Simulation summary

When the third transition state in the aqueous cleavage of the Si-O bond of Si(OH)3-OGa(OH)2(H2O) (a cluster model of a silicate of Ga) by acid hydrolysis with H3O⁺ (3 further explicit waters, etchant at 1 mol/L, associative path; at this point: Si-O breaks) is calculated with B3LYP-D4/C-PCM, the distance between the central Si and the leaving O is 2.280 Å and the imag. freq. (abs. value) is 158 cm^-1.
When an O atom (neighbours Ga at 1.88 Å (which has 4 O), Ga at 1.88 Å (4 O), In at 2.16 Å (5 O); 2.19 Å from the defect) at an O vacancy (charge +1; the missing O was bonded to 1 In and 2 Ga; nearest metals Ga at 1.8 Å, Ga at 1.9 Å, In at 2.2 Å, Ga at 3.0 Å and Ga at 3.2 Å) in amorphous In-Ga-Zn oxide (In:Ga:Zn = 1:4:1) is calculated with DFT-r2SCAN (remark: not checked against measurements; a learned potential made the glass; this form is never the stable one in HSE06), the ¹⁷O isotropic hfcc is -68.0 MHz, the principal value of A(¹⁷O) with the smallest magnitude is -48.0 MHz, the intermediate-magnitude ¹⁷O A-tensor principal component is -49.0 MHz and the ¹⁷O HFC tensor principal value of greatest magnitude is -107 MHz.
We ran r2SCAN ΔSCF on the nearest metal to an H on metal at interstitial H (charge -1) in amorphous phase of InGaZnO₄ (270 K/ps quench) (remark: not checked against measurements; a learned potential made the glass; without the cell's charged background, about 0.2 eV higher per unit of positive charge; some sites include a lasting rearrangement of the glass; most sites probably have a lower form) and found that its minimum In 3d core-level shift (CLS) across 6 In sites, referenced to the mean In binding energy in the defect-free film is -0.63 eV and its highest In 3d core-level shift among 6 In sites, relative to the mean In 3d binding energy of the defect-free film is 0.22 eV.
When bis(ethylbenzene)molybdenum adsorbed on a full inhibitor layer of trimethoxy(propyl)silane (bound by Si(nPr)(OMe)3 + H* → SiC5H13O2* + CH4O; 2.8 per nm²) on amorphous SiO₂ surface with an OH density of 4.1 nm⁻² (1.45 nm² cell) is calculated with optB88-vdW//r2SCAN+rVV10 (remark: not checked against measurements; one patch of a glass that a learned potential made; the slab has a lower form), the molecular ΔE_ads (negative for binding) is -0.96 eV.
When selenium on the oxygen site in α-Al₂O₃ (net spin 1 μB at charge +1 and 0 μB at charge 0) is calculated with HISS (remark: one charge is never the lowest (negative U); this method missed its lab check), the (+1/0) charge transition level above the VBM is 2.88 eV and the (+1/0) charge transition level below the CBM is 6.56 eV.
We ran ωB97M-V//ωB97X-D3(BJ) on the gas-phase ligand exchange Cu(Me-amd) + AlH3 → CuH + AlH2(Me-amd) (Me-amd: N,N'-dimethylacetamidinate) (remark: not checked against measurements) and found that its enthalpy of the singlet transition state for step 2 of 2 relative to the separated reactants at 298 K is -222.2 kJ/mol.
We ran optB88-vdW//rev-vdW-DF2 on the reaction AlCpCl2* → AlCpCl* + Cl* on Al-terminated θ-CuAl2(001) (remark: this method puts whole depositions too far uphill) and found that its ΔE_r (each adsorbed species calculated separately) is 0.15 eV.
When La-doped tetragonal (P42/nmc) HfO₂ with La on 12.5% of cation sites and compensating vacancies on 3.12% of O sites (stress-free, one quasi-random Hf28La4O62 cell) is calculated with DFT (LDA) (remark: the same calculation in r2SCAN+rVV10 missed its lab check; the tetragonal cell is distorted, and is tetragonal only on average; linear only in small fields; nearer to cubic than to tetragonal), the mean static relative permittivity at constant strain is 35.3, the lowest principal static dielectric constant at constant strain is 25.6, the intermediate principal static κ at fixed strain is 29.1 and the highest principal static relative permittivity at constant strain is 51.1.
We ran DFT (LDA) on Be/O co-substituted B1-GaN (Be on 2.08% of cation sites, O on 2.08% of anion sites) (stress-free, one quasi-random Ga47BeN47O cell) (remark: the same calculation in r2SCAN+rVV10 missed its lab check) and found that its energy difference from the wurtzite phase, E − E_wurtzite is 865.5 meV per formula unit.
When the gas-phase dissociative ionization e⁻ + BCl2(Me-amd) → BCl2⁺ + Me-amd + 2 e⁻ (Me-amd: N,N'-dimethylacetamidinato) is calculated with PBE0-D3(BJ)//ωB97X-D3(BJ) (remark: not checked against measurements), the reaction threshold energy from thermochemistry at 0 K is 12.69 eV.
We ran DFT-HSE06 on a Si dangling bond (backed by two Si and one Ge) near the interface of SiO2 on Si0.5Ge0.5(001) strained to Si (0.8 Å into the Si0.5Ge0.5 from interface 2) (remark: one site in one model) and found that its spin-only total magnetic moment of the supercell, charge state 0 is 1 μ_B, its Si–Si bond length, the shortest bond of the Si atom, in charge state 0 is 2.35 Å, its intrinsic atomic orbital charge, Si atom, q = 0 is 0.01 e and its largest atomic Hirshfeld spin population, on Si, charge state 0 is 0.57 μ_B.
When Cl on C's site next to a vacancy of Si in 4H-SiC [P63mc] (4H polytype, charge +1, spin 1, on the hexagonal site of Si and the quasi-cubic site of C, about Cs symmetry, nucleus: Si with 4 C at 1.83 to 1.91 Å, 1.83 Å from the atom with the most spin, mean of 4 alike) is calculated with r2SCAN on HSE06 geometries (remark: the isotropic part lacks core polarization), the isotropic HFCC of ²⁹Si is 11.4 MHz and the anisotropic HF interaction constant b for ²⁹Si (defined by A∥ = a + 2b) is -0.47 MHz.
We ran r2SCAN+rVV10 on a Cl atom (in Cl3MoO; bonded to Mo) of reacted MoOCl4 (split into Cl3MoO (on O and Ru) and Cl (on Ru)) on O-precovered Ru(0001) (0.25 ML, hcp sites, 2×2) (coverage 0.99 per nm²) (remark: other products may be lower) and found that its bonded Cl–Mo distance is 2.30 Å and its vertical position with respect to the top non-H surface atom prior to adsorption is 3.2 Å.
When the reaction Si-O + H2O → Si-OH + H-O of one molecule with one Si-O bond in amorphous Al₂SiO₅ network (at one 1.61 Å bond picked as typical, with the attacked Si bonded to 4 O, and the leaving O to 2 Si at an angle of 144° to the bond) is calculated with rev-vdW-DF2 on r2SCAN+rVV10 geometries (remark: barely checked against measurements; a learned potential made the glass; other bonds change too; probably about 0.2 eV too low, to judge by coupled cluster on molecules; the search is unsure in glasses with a metal; the highest of 2 saddles; includes the molecule's move from another atom, where it may react more easily; a higher saddle may lie on the way), the activation energy relative to the molecule's lowest-energy state next to the bond is 2.45 eV.
We ran B2GP-PLYP-D3(BJ)//ωB97X-D3(BJ) on the gas-phase dissociative electron attachment e⁻ + GeMe(OH) → GeMe + OH⁻ (remark: not checked against measurements) and found that its reaction threshold energy from thermochemistry at 0 K is 2.67 eV.
We ran HISS on substitutional antimony in cubic C [No. 227] (net spin 0 μB at charge +1 and 1 μB at charge 0) (remark: this method missed its lab check) and found that its (+1/0) charge transition level above the VBM is 5.81 eV and its (+1/0) charge transition level below the CBM is 0.21 eV.
We ran rev-vdW-DF2 on an ordered monolayer of the carboxylic acid C7H5F9O2 (R-COOH → RCOO* + ½ H2, R = 1H,1H,2H,2H-perfluorohexyl) on bare Cu(111) (3.04 molecules per nm², 1 per cell) (remark: not checked against measurements) and found that its grafting energy per molecule from the vapour onto the ungrafted surface (favourable when negative) is -1.00 eV, its reaction energy per unit area relative to the uncoated surface and gas-phase molecules (negative = favorable) is -3.0 eV/nm² and its bare-substrate work function is 5.06 eV.
When an F atom (bonded to Zr of the surface; one of 2 alike) of reacted NF3 (split into NO (with O from the slab, with no bond to the surface) and 3 × F (on Zr)) on clean monoclinic ZrO₂(1̄11) surface (coverage 0.75 per nm²) is calculated with PBEsol ΔSCF on r2SCAN+rVV10 geometries (remark: not checked against measurements; other products may be lower), the F 1s core-electron binding energy shift (ΔCEBE) relative to F bound to N in an isolated NF₃ molecule is -5.40 eV.
When the reaction CHC(CF3)O* → CC(CF3)O* + H* on Ir(111) is calculated with rev-vdW-DF2, the d(C–H) at the transition state for the bond being cleaved is 1.54 Å, the transition-state imaginary-mode wavenumber with immobile slab atoms, sign dropped is 892 cm^-1, the net Bader charge of the adsorbate at the transition state is -0.74 e and the zero-point energy correction to the forward activation energy is -0.18 eV.
When the aqueous oxidation of the Ge-Si bond of GeH2(OH)-SiH3 (a cluster model of SiGe) by HO2⁻ (3 further explicit waters, etchant at 1 mol/L, multistep oxidation) is calculated with ωB97M-V/SMD//B3LYP-D4 (remark: this method missed its lab check; ωB97M-V's barriers for Ge and SiGe are far above those from measured etch rates), the maximum Gibbs energy rise from the reactants or any minimum to a later transition state at 25 °C is 33.6 kJ/mol, the common logarithm of the transition-state theory (TST) rate per bond per second in 1 molar etchant at 25 °C is 6.9 and the log10 k_Eyring (second order, per bond, k in L mol⁻¹ s⁻¹, dilute limit, 25 °C) is 6.9.
We ran r2SCAN+rVV10 on HF-dosed hydroxylated m-HfO₂(001), 7.6 bridging OH/nm² before dosing and 0.9 HF/nm² adsorbed (1.05 nm² cell) (remark: from a provisional projection) and found that its mean ICOHP per F-Hf bond, added F with 1 Hf neighbors is -5.74 eV and its ICOBI-derived mean bond order of F–Hf bonds formed by added F having 1 Hf in the first coordination shell is 0.64.
We ran optB88-vdW//rev-vdW-DF2 on the reaction Al(N(CH3)2)2(CH3)* → Al(N(CH3)2)2* + CH3* on Al-terminated γ-TiAl(110) (remark: this method puts whole depositions too far uphill) and found that its ΔE_r (each adsorbed species calculated separately) is 0.36 eV.
We ran detailed balance with unit sticking on optB88-vdW//rev-vdW-DF2 on MoCl5 adsorbed on Mo/Si-terminated tetragonal MoSi2(110) (remark: the same calculation in rev-vdW-DF2 missed its lab check on binding energies) and found that its log10 of the desorption rate constant in s⁻¹ at 200 °C is -41.6, its log10 of the desorption rate constant in s⁻¹ at 300 °C is -31.2 and its log10 of the desorption rate constant in s⁻¹ at 400 °C is -23.8.
We ran ωB97M-V/C-PCM//B3LYP-D4 on the reaction of the F⁻ anion with Si(OH)F₂–OSi(OH)₃ (model compound for SiO₂) that cleaves the Si–O linkage in water (3 further explicit waters, etchant at 1 mol/L, associative path) (remark: this method missed its lab check; the change with temperature is unreliable) and found that its common logarithm of the transition-state theory (TST) rate per bond per second in 1 molar etchant at 80 °C is 1.0.
We ran DFT-PBEsol on the coincidence interface of tetragonal WSi2(110) with Ta-terminated WC-type TaN(0001) (matched at 4:9 surface cells, rotated by 0.2°, TaN strained by 3.1% and 2.3%) (remark: the same calculation in r2SCAN missed its lab check; an idealized interface) and found that its adhesion energy is 4.96 J/m2.
When the gas-phase reaction BMe2(tBu) → BHMe2 + Me2C=CH2 is calculated with PBE0-D3(BJ), the imaginary frequency of the transition state (absolute value) is 396 cm^-1, the r‡(C···H), breaking is 1.747 Å, the r‡(B···C), breaking is 1.867 Å and the forming B-H bond length in the transition state is 1.241 Å.
We ran PBEsol + Kubo-Greenwood on antisite disorder in cubic AlNi [No. 221] (long-range order parameter 0.00, where 1 is ordered and 0 random, atoms at rest, averaged over directions) (remark: not checked against measurements; the lattice partly rebuilt itself on relaxing; a cell changed shape, which a film might not allow) and found that its ρ_res is 88.8 micro-ohm cm.
When a Zn atom (bonded to 4 O; 2.63 Å from the defect) at interstitial H (charge -1; as H on metal; nearest metals Ga at 1.6 Å, Ga at 2.3 Å, Zn at 2.6 Å, Zn at 3.1 Å and Zn at 3.3 Å) in amorphous 1:3:6 indium-gallium-zinc oxide is calculated with HSE06 on r2SCAN geometries (remark: such values missed their lab check; a learned potential made the glass; usually not the lowest form at this charge), the ⁶⁷Zn quadrupole coupling C_Q (eQV_zz/h) is -18.2 MHz.
We ran scalar-relativistic LDA on an isolated system of one neutral neon atom and one neutral gold atom (lowest electronic state found, relative to the separate atoms) (remark: not checked against measurements) and found that its E_int at R = 0.6 Å is 655.6 eV, its E_int at R = 0.7 Å is 381.8 eV, its E_int at R = 0.8 Å is 231.9 eV, its E_int at R = 0.9 Å is 144.3 eV, its E_int at R = 1 Å is 90.79 eV and its E_int at R = 1.1 Å is 57.61 eV.
When a single H adatom on bare θ-TaN(0001), ending in Ta is calculated with rev-vdW-DF2 (remark: not checked against measurements), the adatom binding energy relative to the free atom (negative = bound) is -3.746 eV.
When CO/hydroxylated anatase TiO₂(001), terminal OH density 4.7 nm⁻² (coverage 0.78 per nm², intact) is calculated with RPA@PBEsol//r2SCAN+rVV10 (remark: not checked against measurements; the real surface's reconstruction is left out), the adsorption energy (negative if bound) is -0.18 eV.
When a free-standing 0.46 nm diameter [100] nanowire of cubic Ag [No. 225] (4 atoms per repeat) is calculated with PBEsol on rescaled r2SCAN geometries, the density of states at the Fermi level is 0.600 states/(eV atom).